{"compound": "wurtzite gallium nitride", "system": "fluorine–calcium defect pair (F_i–Ca_Ga), charge -1, C1 symmetry", "method": "RPBE at r2SCAN's lattice", "bond length F-Ga (the shortest at the defect) [Å]": 2.080}